Relaxed structures from a DFT study of the etch step (*Ge)(*GeF)2GeF + H2O(g) → (*Ge)(*GeF)2Ge(OH) + HF(g) (H2O replacing F) on Ge(110), with one F on each top Ge atom

They can include metastable forms, forms that only their symmetry keeps from distorting, and reference structures, such as a clean host or a free molecule. Many lattices were held, and may come from another functional. Learned potentials proposed many of the starting structures, and made any amorphous part.

A slab (12 F, 60 Ge and 12 H atoms), relaxed in r2SCAN+rVV10 with the first 24 atoms held:
84
Lattice="11.9997 0 0 0 11.3135 0 0 0 25" pbc="T T F"
H 2 0.518 6
H 6 0.518 6
H 10 0.518 6
H 0 3.724 6
H 4 3.724 6
H 8 3.724 6
H 2 6.175 6
H 6 6.175 6
H 10 6.175 6
H 0 9.381 6
H 4 9.381 6
H 8 9.381 6
Ge 2 1.414 7.253
Ge 6 1.414 7.253
Ge 10 1.414 7.253
Ge 0 2.828 7.253
Ge 4 2.828 7.253
Ge 8 2.828 7.253
Ge 2 7.071 7.253
Ge 6 7.071 7.253
Ge 10 7.071 7.253
Ge 0 8.485 7.253
Ge 4 8.485 7.253
Ge 8 8.485 7.253
Ge 6 -0.001 9.237
Ge 10.001 -0.001 9.236
Ge 0.001 4.244 9.237
Ge 4 4.241 9.241
Ge 7.999 4.243 9.239
Ge 2.002 5.656 9.237
Ge 5.999 5.656 9.238
Ge 10 5.656 9.236
Ge 0.001 9.899 9.238
Ge 4.002 9.898 9.239
Ge 8.001 9.9 9.238
Ge 2.002 11.311 9.236
Ge 2.005 1.411 11.233
Ge 6.005 1.412 11.234
Ge 10.004 1.415 11.231
Ge 0.005 2.829 11.234
Ge 4.006 2.828 11.24
Ge 8.003 2.83 11.237
Ge 2.006 7.07 11.234
Ge 6.005 7.07 11.236
Ge 10.004 7.068 11.233
Ge 0.003 8.484 11.236
Ge 4.006 8.488 11.241
Ge 8.004 8.487 11.236
Ge 6.008 0.008 13.239
Ge 10.008 0.003 13.233
Ge 0.011 4.238 13.235
Ge 4.012 4.238 13.244
Ge 8.008 4.24 13.242
Ge 2.012 5.656 13.234
Ge 6.008 5.66 13.238
Ge 10.01 5.654 13.232
Ge 0.006 9.896 13.237
Ge 4.011 9.898 13.245
Ge 8.006 9.9 13.237
Ge 2.008 11.311 13.232
Ge 2.017 1.429 15.222
Ge 6.02 1.432 15.237
Ge 10.02 1.429 15.228
Ge 0.019 2.808 15.226
Ge 4.017 2.807 15.241
Ge 8.023 2.808 15.238
Ge 2.008 7.088 15.226
Ge 6.011 7.088 15.234
Ge 10.01 7.085 15.223
Ge 0.009 8.461 15.228
Ge 4.01 8.466 15.24
Ge 8.012 8.465 15.226
F 6.03 0.347 16.597
F 2.022 0.355 16.592
F 10.031 0.357 16.599
F 0.031 3.876 16.6
F 4.016 3.873 16.615
F 8.036 3.871 16.614
F 2.021 6.018 16.598
F 6.031 6.008 16.598
F 10.021 6.014 16.594
F 0.027 9.526 16.604
F 4.021 9.53 16.616
F 8.037 9.529 16.603

A slab (12 F, 60 Ge, 14 H and 1 O atoms), relaxed in r2SCAN+rVV10 with the first 24 atoms held:
87
Lattice="11.9997 0 0 0 11.3135 0 0 0 25" pbc="T T F"
H 2 0.518 6
H 6 0.518 6
H 10 0.518 6
H 0 3.724 6
H 4 3.724 6
H 8 3.724 6
H 2 6.175 6
H 6 6.175 6
H 10 6.175 6
H 0 9.381 6
H 4 9.381 6
H 8 9.381 6
Ge 2 1.414 7.253
Ge 6 1.414 7.253
Ge 10 1.414 7.253
Ge 0 2.828 7.253
Ge 4 2.828 7.253
Ge 8 2.828 7.253
Ge 2 7.071 7.253
Ge 6 7.071 7.253
Ge 10 7.071 7.253
Ge 0 8.485 7.253
Ge 4 8.485 7.253
Ge 8 8.485 7.253
Ge 0 4.244 9.237
Ge 4.004 4.244 9.235
Ge 8.001 4.241 9.248
Ge 2.001 5.654 9.23
Ge 6.004 5.658 9.242
Ge 9.999 5.657 9.242
Ge 4.003 9.899 9.24
Ge 8 9.899 9.234
Ge 11.995 9.896 9.242
Ge 1.998 11.311 9.242
Ge 6.001 11.312 9.233
Ge 9.999 11.312 9.229
Ge 2 1.421 11.237
Ge 6.011 1.42 11.222
Ge 9.991 1.425 11.211
Ge 4.006 2.83 11.23
Ge 11.996 2.834 11.235
Ge 2.001 7.082 11.212
Ge 4.008 8.481 11.238
Ge 8.001 8.476 11.224
Ge 11.994 8.483 11.245
Ge 8.001 2.852 11.266
Ge 6.009 7.052 11.257
Ge 9.994 7.052 11.256
Ge 2.005 0.021 13.25
Ge 4.013 4.27 13.209
Ge 11.998 4.275 13.217
Ge 2.006 5.669 13.197
Ge 0.008 9.91 13.242
Ge 3.99 9.89 13.244
Ge 8.001 9.893 13.216
Ge 5.996 11.302 13.207
Ge 9.998 11.311 13.193
Ge 6.058 5.627 13.263
Ge 9.954 5.634 13.265
Ge 8.008 4.119 13.377
Ge 5.936 1.413 15.193
Ge 10.06 1.415 15.176
Ge 2 1.465 15.246
Ge 0.007 2.847 15.198
Ge 3.99 2.848 15.192
Ge 1.99 7.071 15.194
Ge 6.006 7.093 15.244
Ge 10 7.107 15.242
Ge 3.989 8.445 15.233
Ge 0.009 8.469 15.228
Ge 7.997 8.492 15.224
Ge 7.999 2.65 15.481
F 10.259 0.287 16.522
F 1.952 5.958 16.536
F 7.991 9.657 16.54
F 5.744 0.316 16.565
F 2.011 0.418 16.635
F 4.077 3.911 16.57
F 11.903 3.871 16.602
F 7.996 3.989 16.583
F 0.082 9.477 16.645
F 3.942 9.484 16.629
F 6.022 6.092 16.666
F 10.007 6.095 16.657
H 7.242 0.826 17.621
H 8.78 0.807 17.607
O 8.018 1.409 17.575

A slab (12 F, 60 Ge, 14 H and 1 O atoms), relaxed in r2SCAN+rVV10 with the first 24 atoms held:
87
Lattice="11.9997 0 0 0 11.3135 0 0 0 25" pbc="T T F"
H 2 0.518 6
H 6 0.518 6
H 10 0.518 6
H 0 3.724 6
H 4 3.724 6
H 8 3.724 6
H 2 6.175 6
H 6 6.175 6
H 10 6.175 6
H 0 9.381 6
H 4 9.381 6
H 8 9.381 6
Ge 2 1.414 7.253
Ge 6 1.414 7.253
Ge 10 1.414 7.253
Ge 0 2.828 7.253
Ge 4 2.828 7.253
Ge 8 2.828 7.253
Ge 2 7.071 7.253
Ge 6 7.071 7.253
Ge 10 7.071 7.253
Ge 0 8.485 7.253
Ge 4 8.485 7.253
Ge 8 8.485 7.253
Ge 10.006 -0.001 9.229
Ge 0.006 4.241 9.24
Ge 3.995 4.243 9.233
Ge 8.002 4.249 9.24
Ge 1.999 5.66 9.239
Ge 5.996 5.655 9.231
Ge 10.006 5.657 9.242
Ge -0.001 9.895 9.24
Ge 8.003 9.906 9.228
Ge 1.999 11.311 9.247
Ge 5.995 11.308 9.233
Ge 3.995 9.891 9.255
Ge 6.004 1.424 11.216
Ge 10.011 1.42 11.213
Ge 0.01 2.836 11.242
Ge 3.989 2.823 11.22
Ge 8.007 2.827 11.233
Ge 1.995 7.077 11.236
Ge 5.995 7.078 11.217
Ge 8.003 8.478 11.209
Ge 11.998 8.489 11.245
Ge 1.999 1.398 11.259
Ge 9.997 7.057 11.253
Ge 3.992 8.496 11.28
Ge 6.014 0.009 13.209
Ge 10.024 0.013 13.208
Ge 3.977 4.267 13.189
Ge 6.013 5.616 13.174
Ge 1.979 5.682 13.247
Ge 0.022 9.917 13.24
Ge 8.022 9.926 13.177
Ge 2.022 0.032 13.307
Ge 7.978 4.169 13.278
Ge 11.982 4.237 13.256
Ge 9.967 5.631 13.261
Ge 4.014 9.903 13.314
Ge 8 8.448 15.117
Ge 9.942 1.436 15.191
Ge 3.972 2.932 15.231
Ge 6.037 7.024 15.156
Ge 10.014 7.1 15.237
Ge 0.01 8.486 15.23
Ge 5.797 1.307 15.288
Ge 1.995 1.497 15.306
Ge 7.881 2.714 15.289
Ge 11.949 2.806 15.253
Ge 2.003 7.097 15.273
Ge 4.062 8.408 15.301
F 4.324 0.142 15.664
F 9.874 0.287 16.519
F 4.035 4.127 16.501
F 7.892 9.531 16.542
F 8.055 3.81 16.638
F 11.861 3.909 16.6
F 1.901 6.023 16.638
F 6.19 6.012 16.566
F 11.993 9.547 16.613
F 1.861 0.497 16.726
F 9.946 6.109 16.663
F 4.322 9.189 16.86
H 7.149 10.999 16.868
O 6.364 0.28 16.96
H 5.604 10.996 17.12

A slab (12 F, 60 Ge, 14 H and 1 O atoms), relaxed in r2SCAN+rVV10 with the first 24 atoms held:
87
Lattice="11.9997 0 0 0 11.3135 0 0 0 25" pbc="T T F"
H 2 0.518 6
H 6 0.518 6
H 10 0.518 6
H 0 3.724 6
H 4 3.724 6
H 8 3.724 6
H 2 6.175 6
H 6 6.175 6
H 10 6.175 6
H 0 9.381 6
H 4 9.381 6
H 8 9.381 6
Ge 2 1.414 7.253
Ge 6 1.414 7.253
Ge 10 1.414 7.253
Ge 0 2.828 7.253
Ge 4 2.828 7.253
Ge 8 2.828 7.253
Ge 2 7.071 7.253
Ge 6 7.071 7.253
Ge 10 7.071 7.253
Ge 0 8.485 7.253
Ge 4 8.485 7.253
Ge 8 8.485 7.253
Ge 0.003 4.246 9.238
Ge 3.992 4.242 9.234
Ge 7.999 4.244 9.241
Ge 1.999 5.661 9.237
Ge 5.995 5.652 9.23
Ge 10.001 5.657 9.246
Ge 0 9.895 9.235
Ge 7.999 9.904 9.228
Ge 5.994 11.309 9.234
Ge 10.005 11.307 9.225
Ge 1.993 0.003 9.254
Ge 3.993 9.895 9.254
Ge 5.989 1.422 11.221
Ge 10.018 1.415 11.206
Ge 3.975 2.815 11.218
Ge 8.013 2.814 11.229
Ge -0.001 2.853 11.245
Ge 2 7.072 11.236
Ge 5.996 7.064 11.222
Ge 0 8.483 11.232
Ge 7.998 8.476 11.209
Ge 1.977 1.401 11.274
Ge 10 7.063 11.255
Ge 3.998 8.491 11.271
Ge 10.007 0.014 13.201
Ge 3.98 4.23 13.204
Ge 8.029 4.204 13.244
Ge 6.018 5.581 13.168
Ge 1.983 5.656 13.233
Ge 7.997 9.939 13.166
Ge 11.997 9.902 13.223
Ge 5.966 11.312 13.213
Ge 1.974 0.036 13.33
Ge 11.984 4.22 13.283
Ge 9.999 5.679 13.289
Ge 3.96 9.893 13.302
Ge 6.027 7.001 15.125
Ge 7.936 8.493 15.116
Ge 10.096 1.409 15.203
Ge 6.008 1.498 15.154
Ge 8.08 2.755 15.239
Ge 0.011 8.493 15.232
Ge 0.128 2.777 15.285
Ge 3.999 2.889 15.252
Ge 1.984 7.069 15.253
Ge 9.973 7.162 15.287
Ge 4.046 8.372 15.265
Ge 2.151 1.301 15.498
F 3.535 0.022 15.854
F 9.908 0.227 16.486
F 4.17 4.084 16.511
F 7.651 9.646 16.474
F 8.021 3.785 16.64
F 11.818 3.934 16.562
F 1.923 5.975 16.607
F 6.215 6.03 16.558
F 0.136 9.605 16.571
O 5.913 0.284 16.68
F 9.885 6.145 16.692
H 6.573 10.852 16.684
H 4.992 11.212 16.667
F 4.417 9.162 16.798
F 1.489 0.83 17.048

A slab (12 F, 60 Ge, 14 H and 1 O atoms), relaxed in r2SCAN+rVV10 with the first 24 atoms held:
87
Lattice="11.9997 0 0 0 11.3135 0 0 0 25" pbc="T T F"
H 2 0.518 6
H 6 0.518 6
H 10 0.518 6
H 0 3.724 6
H 4 3.724 6
H 8 3.724 6
H 2 6.175 6
H 6 6.175 6
H 10 6.175 6
H 0 9.381 6
H 4 9.381 6
H 8 9.381 6
Ge 2 1.414 7.253
Ge 6 1.414 7.253
Ge 10 1.414 7.253
Ge 0 2.828 7.253
Ge 4 2.828 7.253
Ge 8 2.828 7.253
Ge 2 7.071 7.253
Ge 6 7.071 7.253
Ge 10 7.071 7.253
Ge 0 8.485 7.253
Ge 4 8.485 7.253
Ge 8 8.485 7.253
Ge 5.992 -0.001 9.236
Ge 0.007 4.243 9.236
Ge 3.994 4.239 9.235
Ge 8 4.243 9.241
Ge 2.003 5.662 9.239
Ge 5.993 5.651 9.226
Ge 10.003 5.657 9.244
Ge 0.005 9.895 9.238
Ge 7.995 9.909 9.223
Ge 10.006 11.304 9.223
Ge 1.997 0.002 9.253
Ge 3.995 9.894 9.26
Ge 5.989 1.409 11.235
Ge 10.014 1.405 11.208
Ge 0.003 2.832 11.233
Ge 3.983 2.812 11.22
Ge 8.011 2.805 11.226
Ge 2.012 7.08 11.235
Ge 5.987 7.07 11.21
Ge 9.992 7.09 11.233
Ge 0.007 8.489 11.241
Ge 7.985 8.488 11.203
Ge 1.993 1.388 11.28
Ge 4.001 8.511 11.295
Ge 6.013 5.577 13.142
Ge 3.981 4.209 13.216
Ge 8.027 4.213 13.224
Ge 11.968 4.286 13.202
Ge 1.999 5.657 13.221
Ge 0.011 9.898 13.245
Ge 7.99 9.929 13.175
Ge 10.009 11.308 13.201
Ge 2.001 0.019 13.342
Ge 5.982 0.017 13.252
Ge 9.975 5.709 13.254
Ge 3.995 9.878 13.368
Ge 6.043 6.968 15.113
Ge 7.941 8.479 15.127
Ge 10.038 1.421 15.177
Ge 6.036 1.467 15.241
Ge 4.014 2.83 15.248
Ge 8.052 2.803 15.237
Ge 11.984 2.877 15.187
Ge 0.015 8.474 15.245
Ge 1.967 1.499 15.346
Ge 1.98 7.04 15.252
Ge 9.976 7.152 15.273
Ge 4.052 8.305 15.317
F 3.724 11.088 15.936
H 4.609 11.203 16.44
F 9.981 0.294 16.513
F 4.08 3.996 16.541
F 11.798 3.965 16.536
F 6.226 5.906 16.481
F 7.711 9.625 16.472
F 8.108 3.818 16.645
F 1.898 5.929 16.589
F 0.101 9.547 16.613
O 5.883 0.373 16.703
F 9.898 6.123 16.668
F 1.538 0.73 16.845
H 6.568 10.991 16.769
F 4.37 8.902 16.934

A slab (12 F, 60 Ge, 14 H and 1 O atoms), relaxed in r2SCAN+rVV10 with the first 24 atoms held:
87
Lattice="11.9997 0 0 0 11.3135 0 0 0 25" pbc="T T F"
H 2 0.518 6
H 6 0.518 6
H 10 0.518 6
H 0 3.724 6
H 4 3.724 6
H 8 3.724 6
H 2 6.175 6
H 6 6.175 6
H 10 6.175 6
H 0 9.381 6
H 4 9.381 6
H 8 9.381 6
Ge 2 1.414 7.253
Ge 6 1.414 7.253
Ge 10 1.414 7.253
Ge 0 2.828 7.253
Ge 4 2.828 7.253
Ge 8 2.828 7.253
Ge 2 7.071 7.253
Ge 6 7.071 7.253
Ge 10 7.071 7.253
Ge 0 8.485 7.253
Ge 4 8.485 7.253
Ge 8 8.485 7.253
Ge 0.001 4.244 9.236
Ge 3.998 4.241 9.246
Ge 7.997 4.244 9.236
Ge 2.001 5.657 9.24
Ge 5.997 5.657 9.242
Ge 9.999 5.655 9.231
Ge 0.006 9.898 9.242
Ge 4.002 9.899 9.234
Ge 7.998 9.897 9.241
Ge 2.004 11.312 9.232
Ge 6.001 11.31 9.23
Ge 10.001 11.311 9.24
Ge 2.012 1.422 11.216
Ge 5.992 1.421 11.212
Ge 10.002 1.42 11.232
Ge 0.007 2.83 11.23
Ge 7.996 2.83 11.232
Ge 10.002 7.081 11.214
Ge 0.01 8.481 11.241
Ge 4.001 8.477 11.223
Ge 7.994 8.481 11.241
Ge 4.002 2.849 11.264
Ge 2.011 7.051 11.251
Ge 5.992 7.052 11.255
Ge 10.008 0.011 13.234
Ge 0.012 4.271 13.209
Ge 7.994 4.269 13.213
Ge 10.003 5.664 13.197
Ge 0.002 9.898 13.243
Ge 4.004 9.896 13.213
Ge 8.01 9.904 13.239
Ge 2.004 11.31 13.203
Ge 6.003 11.31 13.197
Ge 2.058 5.627 13.255
Ge 5.953 5.631 13.262
Ge 4.006 4.118 13.373
Ge 1.938 1.417 15.189
Ge 6.065 1.411 15.184
Ge 10.007 1.455 15.22
Ge 8.017 2.84 15.192
Ge 11.991 2.848 15.191
Ge 2.015 7.093 15.231
Ge 6.006 7.105 15.237
Ge 10.006 7.069 15.191
Ge 0 8.448 15.227
Ge 4.007 8.492 15.217
Ge 8.021 8.46 15.223
Ge 4.004 2.651 15.477
F 1.729 0.295 16.536
F 6.267 0.277 16.522
F 10.006 5.965 16.539
F 3.996 9.659 16.532
F 10.015 0.402 16.605
F 0.072 3.887 16.586
F 7.949 3.877 16.588
F 4.025 3.969 16.602
F 2.028 6.07 16.638
F 6.021 6.086 16.646
F 8.087 9.473 16.636
F 11.946 9.462 16.64
H 3.233 0.771 17.629
H 4.77 0.759 17.621
O 4.006 1.357 17.587

A slab (12 F, 60 Ge, 14 H and 1 O atoms), relaxed in r2SCAN+rVV10 with the first 24 atoms held:
87
Lattice="11.9997 0 0 0 11.3135 0 0 0 25" pbc="T T F"
H 2 0.518 6
H 6 0.518 6
H 10 0.518 6
H 0 3.724 6
H 4 3.724 6
H 8 3.724 6
H 2 6.175 6
H 6 6.175 6
H 10 6.175 6
H 0 9.381 6
H 4 9.381 6
H 8 9.381 6
Ge 2 1.414 7.253
Ge 6 1.414 7.253
Ge 10 1.414 7.253
Ge 0 2.828 7.253
Ge 4 2.828 7.253
Ge 8 2.828 7.253
Ge 2 7.071 7.253
Ge 6 7.071 7.253
Ge 10 7.071 7.253
Ge 0 8.485 7.253
Ge 4 8.485 7.253
Ge 8 8.485 7.253
Ge 9.999 -0.001 9.238
Ge 0 4.245 9.24
Ge 3.998 4.247 9.232
Ge 7.998 4.245 9.236
Ge 2 5.66 9.239
Ge 5.999 5.66 9.24
Ge 9.997 5.659 9.238
Ge 0 9.899 9.237
Ge 4 9.897 9.242
Ge 7.998 9.899 9.241
Ge 2.001 11.311 9.236
Ge 5.999 11.311 9.235
Ge 2.007 1.409 11.232
Ge 5.997 1.403 11.232
Ge 9.997 1.416 11.233
Ge 0.004 2.823 11.233
Ge 4.006 2.826 11.217
Ge 7.992 2.826 11.225
Ge 2.006 7.069 11.242
Ge 5.998 7.078 11.236
Ge 9.996 7.078 11.232
Ge 0.004 8.483 11.23
Ge 4.001 8.497 11.253
Ge 7.995 8.499 11.252
Ge 0.002 4.234 13.232
Ge 4.004 4.223 13.222
Ge 7.994 4.254 13.214
Ge 2.005 5.647 13.24
Ge 5.99 5.664 13.236
Ge 10.006 5.653 13.223
Ge 0.001 9.903 13.219
Ge 2.01 11.306 13.232
Ge 9.994 11.305 13.226
Ge 5.99 0.083 13.289
Ge 4.029 9.911 13.261
Ge 7.964 9.93 13.251
Ge 1.993 1.429 15.22
Ge 9.997 1.431 15.206
Ge 3.977 2.827 15.24
Ge 8.017 2.826 15.198
Ge 11.995 2.805 15.227
Ge 1.99 7.092 15.226
Ge 6.008 7.082 15.245
Ge 10.004 7.091 15.204
Ge 8.007 8.468 15.227
Ge 11.998 8.477 15.204
Ge 4.001 8.458 15.256
Ge 5.999 1.488 15.359
F 6.061 0.086 16.409
F 3.902 4.023 16.509
F 2.017 0.366 16.601
F 9.931 0.403 16.613
F 8.083 3.904 16.585
F 11.984 3.858 16.614
F 6.057 5.987 16.608
F 10.009 6.045 16.598
F 1.917 6.061 16.628
F 11.987 9.558 16.571
F 8.087 9.448 16.664
F 3.959 9.476 16.667
O 5.941 2.369 17.64
H 6.337 3.238 17.796
H 6.4 1.741 18.211

A slab (12 F, 60 Ge, 14 H and 1 O atoms), relaxed in r2SCAN+rVV10 with the first 24 atoms held:
87
Lattice="11.9997 0 0 0 11.3135 0 0 0 25" pbc="T T F"
H 2 0.518 6
H 6 0.518 6
H 10 0.518 6
H 0 3.724 6
H 4 3.724 6
H 8 3.724 6
H 2 6.175 6
H 6 6.175 6
H 10 6.175 6
H 0 9.381 6
H 4 9.381 6
H 8 9.381 6
Ge 2 1.414 7.253
Ge 6 1.414 7.253
Ge 10 1.414 7.253
Ge 0 2.828 7.253
Ge 4 2.828 7.253
Ge 8 2.828 7.253
Ge 2 7.071 7.253
Ge 6 7.071 7.253
Ge 10 7.071 7.253
Ge 0 8.485 7.253
Ge 4 8.485 7.253
Ge 8 8.485 7.253
Ge -0.001 4.245 9.235
Ge 4.005 4.244 9.237
Ge 8.002 4.241 9.245
Ge 2.002 5.653 9.23
Ge 6.004 5.658 9.242
Ge 9.999 5.658 9.241
Ge 4.006 9.898 9.24
Ge 8.001 9.899 9.235
Ge 11.996 9.898 9.24
Ge 2.001 11.31 9.238
Ge 6.003 11.312 9.232
Ge 9.999 11.312 9.232
Ge 2.005 1.422 11.229
Ge 6.015 1.421 11.217
Ge 9.993 1.421 11.217
Ge 4.01 2.832 11.234
Ge 11.998 2.831 11.23
Ge 2.003 7.08 11.212
Ge 4.012 8.479 11.236
Ge 8.002 8.48 11.227
Ge 11.994 8.478 11.237
Ge 8.003 2.851 11.26
Ge 6.012 7.053 11.255
Ge 9.992 7.052 11.255
Ge 2.007 0.009 13.226
Ge 4.013 4.271 13.217
Ge 11.998 4.271 13.21
Ge 2.005 5.668 13.199
Ge 0.01 9.9 13.234
Ge 4.004 9.901 13.232
Ge 8.008 9.888 13.227
Ge 6.011 11.308 13.204
Ge 10.006 11.31 13.206
Ge 6.056 5.634 13.264
Ge 9.953 5.629 13.26
Ge 8.003 4.122 13.365
Ge 2.004 1.446 15.214
Ge 5.946 1.416 15.189
Ge 10.068 1.42 15.192
Ge 0.023 2.842 15.189
Ge 3.991 2.838 15.195
Ge 2.006 7.077 15.192
Ge 6.005 7.101 15.244
Ge 10.01 7.093 15.24
Ge 0.014 8.461 15.22
Ge 3.996 8.463 15.218
Ge 8.009 8.484 15.239
Ge 8.006 2.664 15.466
F 5.766 0.299 16.545
F 2.019 5.976 16.542
F 8.021 9.655 16.549
F 10.261 0.317 16.558
F 1.998 0.393 16.6
F 4.064 3.872 16.594
F 11.979 3.88 16.587
F 8.02 4.009 16.56
F 10.049 6.074 16.649
F 0.062 9.486 16.625
F 3.944 9.493 16.621
F 5.993 6.077 16.651
H 7.243 0.824 17.615
H 8.781 0.854 17.637
O 8.001 1.431 17.584

A slab (11 F, 60 Ge, 13 H and 1 O atoms), relaxed in r2SCAN+rVV10 with the first 24 atoms held:
85
Lattice="11.9997 0 0 0 11.3135 0 0 0 25" pbc="T T F"
H 2 0.518 6
H 6 0.518 6
H 10 0.518 6
H 0 3.724 6
H 4 3.724 6
H 8 3.724 6
H 2 6.175 6
H 6 6.175 6
H 10 6.175 6
H 0 9.381 6
H 4 9.381 6
H 8 9.381 6
Ge 2 1.414 7.253
Ge 6 1.414 7.253
Ge 10 1.414 7.253
Ge 0 2.828 7.253
Ge 4 2.828 7.253
Ge 8 2.828 7.253
Ge 2 7.071 7.253
Ge 6 7.071 7.253
Ge 10 7.071 7.253
Ge 0 8.485 7.253
Ge 4 8.485 7.253
Ge 8 8.485 7.253
Ge 6 0.004 9.247
Ge 10.001 0.001 9.238
Ge 4 4.243 9.236
Ge 7.999 4.241 9.238
Ge 11.998 4.244 9.24
Ge 1.999 5.657 9.241
Ge 6.001 5.655 9.234
Ge 9.998 5.656 9.238
Ge 4.001 9.902 9.234
Ge 8 9.902 9.241
Ge 11.997 9.897 9.238
Ge 1.997 11.309 9.231
Ge 2 1.414 11.219
Ge 10.004 1.414 11.235
Ge 0.005 2.835 11.241
Ge 3.999 2.828 11.23
Ge 8.002 2.825 11.234
Ge 1.998 7.071 11.241
Ge 6.006 7.07 11.227
Ge 9.999 7.063 11.24
Ge 4.003 8.481 11.224
Ge 8.003 8.489 11.24
Ge 11.997 8.484 11.235
Ge 6.001 1.411 11.253
Ge 1.998 0 13.212
Ge 9.995 0.008 13.24
Ge 3.994 4.246 13.224
Ge 8.005 4.222 13.242
Ge 6.005 5.637 13.208
Ge 10.005 5.645 13.241
Ge 4.007 9.909 13.208
Ge 7.995 9.9 13.245
Ge 11.996 9.903 13.229
Ge 6.002 0.023 13.278
Ge 0.015 4.239 13.255
Ge 2.009 5.683 13.264
Ge 2.016 1.431 15.195
Ge 9.978 1.433 15.239
Ge -0.001 2.787 15.242
Ge 4.009 2.816 15.206
Ge 7.972 2.805 15.249
Ge 6.01 7.06 15.192
Ge 10.018 7.082 15.231
Ge 8.004 8.44 15.222
Ge 0 8.488 15.23
Ge 4.041 8.476 15.19
Ge 5.988 1.408 15.33
Ge 2.012 7.133 15.269
F 2.098 0.314 16.537
F 4.22 9.616 16.531
F 9.977 0.333 16.588
F 0.028 3.864 16.61
F 3.92 3.901 16.566
F 8.02 3.914 16.591
F 5.963 5.999 16.571
F 10.04 6.021 16.609
F 7.931 9.473 16.623
F 11.981 9.567 16.596
F 2.011 6.08 16.651
O 6.083 0.457 16.808
H 5.435 11.048 16.857

A slab (11 F, 60 Ge, 13 H and 1 O atoms), relaxed in r2SCAN+rVV10 with the first 24 atoms held:
85
Lattice="11.9997 0 0 0 11.3135 0 0 0 25" pbc="T T F"
H 2 0.518 6
H 6 0.518 6
H 10 0.518 6
H 0 3.724 6
H 4 3.724 6
H 8 3.724 6
H 2 6.175 6
H 6 6.175 6
H 10 6.175 6
H 0 9.381 6
H 4 9.381 6
H 8 9.381 6
Ge 2 1.414 7.253
Ge 6 1.414 7.253
Ge 10 1.414 7.253
Ge 0 2.828 7.253
Ge 4 2.828 7.253
Ge 8 2.828 7.253
Ge 2 7.071 7.253
Ge 6 7.071 7.253
Ge 10 7.071 7.253
Ge 0 8.485 7.253
Ge 4 8.485 7.253
Ge 8 8.485 7.253
Ge 10.003 0 9.234
Ge -0.001 4.246 9.238
Ge 3.999 4.24 9.237
Ge 7.998 4.24 9.238
Ge 2 5.657 9.241
Ge 5.998 5.652 9.23
Ge 9.997 5.656 9.241
Ge 0 9.897 9.238
Ge 4 9.903 9.235
Ge 7.999 9.904 9.237
Ge 1.996 11.312 9.232
Ge 6 0.007 9.253
Ge 1.996 1.415 11.221
Ge 10.008 1.417 11.225
Ge 0.003 2.846 11.244
Ge 3.997 2.825 11.231
Ge 8.005 2.826 11.233
Ge 1.999 7.066 11.245
Ge 5.999 7.068 11.22
Ge 10.002 7.068 11.242
Ge 0 8.484 11.237
Ge 3.999 8.482 11.223
Ge 7.999 8.483 11.226
Ge 6.002 1.412 11.269
Ge 2.001 0.003 13.215
Ge 10 0.004 13.218
Ge 3.989 4.232 13.228
Ge 8.014 4.237 13.228
Ge 5.999 5.622 13.189
Ge 0 9.903 13.231
Ge 4.004 9.902 13.214
Ge 7.999 9.898 13.221
Ge 6.002 0.011 13.295
Ge 0.004 4.248 13.264
Ge 2.007 5.677 13.269
Ge 10 5.676 13.263
Ge 2.024 1.428 15.204
Ge 9.975 1.431 15.207
Ge 0.001 2.78 15.24
Ge 4.022 2.808 15.218
Ge 7.978 2.814 15.218
Ge 6.001 7.042 15.165
Ge 0.002 8.498 15.243
Ge 4.039 8.463 15.194
Ge 7.969 8.453 15.199
Ge 6.003 1.405 15.346
Ge 2.004 7.127 15.273
Ge 10.003 7.117 15.27
F 2.07 0.296 16.531
F 9.936 0.303 16.538
F 4.277 9.587 16.525
F 7.745 9.563 16.543
F 0.008 3.858 16.607
F 3.935 3.913 16.562
F 8.054 3.909 16.57
F 5.994 5.992 16.554
F 10.021 6.057 16.647
F 0.006 9.576 16.609
F 1.992 6.071 16.653
O 6.031 0.601 16.912
H 5.996 10.948 16.891

A slab (11 F, 60 Ge, 13 H and 1 O atoms), relaxed in r2SCAN+rVV10 with the first 24 atoms held:
85
Lattice="11.9997 0 0 0 11.3135 0 0 0 25" pbc="T T F"
H 2 0.518 6
H 6 0.518 6
H 10 0.518 6
H 0 3.724 6
H 4 3.724 6
H 8 3.724 6
H 2 6.175 6
H 6 6.175 6
H 10 6.175 6
H 0 9.381 6
H 4 9.381 6
H 8 9.381 6
Ge 2 1.414 7.253
Ge 6 1.414 7.253
Ge 10 1.414 7.253
Ge 0 2.828 7.253
Ge 4 2.828 7.253
Ge 8 2.828 7.253
Ge 2 7.071 7.253
Ge 6 7.071 7.253
Ge 10 7.071 7.253
Ge 0 8.485 7.253
Ge 4 8.485 7.253
Ge 8 8.485 7.253
Ge 9.998 -0.001 9.236
Ge -0.001 4.243 9.238
Ge 3.998 4.246 9.238
Ge 7.999 4.246 9.238
Ge 2 5.657 9.235
Ge 5.999 5.66 9.242
Ge 9.998 5.657 9.235
Ge 0 9.9 9.239
Ge 4.001 9.897 9.244
Ge 8.002 9.897 9.244
Ge 2.003 11.312 9.235
Ge 6.002 11.307 9.223
Ge 2.007 1.41 11.231
Ge 6.003 1.422 11.195
Ge 9.998 1.412 11.231
Ge 0.003 2.82 11.228
Ge 4.004 2.835 11.236
Ge 8 2.837 11.237
Ge 2.002 7.068 11.231
Ge 6 7.076 11.241
Ge 9.998 7.067 11.231
Ge 0 8.482 11.233
Ge 3.998 8.49 11.253
Ge 8.001 8.49 11.253
Ge 6.002 0.023 13.181
Ge 0.002 4.226 13.229
Ge 4.014 4.245 13.242
Ge 7.988 4.244 13.247
Ge 2 5.643 13.222
Ge 10.003 5.643 13.22
Ge 0.001 9.888 13.235
Ge 1.999 11.31 13.231
Ge 10.005 11.311 13.23
Ge 6.001 5.683 13.254
Ge 4.01 9.908 13.263
Ge 7.993 9.909 13.261
Ge 2.007 1.438 15.212
Ge 5.998 1.367 15.206
Ge 9.997 1.437 15.214
Ge 0.002 2.806 15.229
Ge 4.023 2.788 15.215
Ge 7.977 2.785 15.222
Ge 2.005 7.072 15.206
Ge 9.996 7.072 15.204
Ge 0.001 8.443 15.218
Ge 6.001 7.109 15.265
Ge 3.987 8.471 15.271
Ge 8.014 8.47 15.266
O 5.991 11.287 16.312
F 2.048 0.369 16.589
F 9.982 0.363 16.588
F 4.035 3.826 16.616
F 7.974 3.821 16.624
F 0.012 3.877 16.601
F 2.018 5.996 16.576
F 6.009 6.011 16.616
F 9.987 5.986 16.567
F 0.009 9.519 16.588
F 3.866 9.409 16.733
F 8.137 9.419 16.72
H 5.928 0.161 17.257
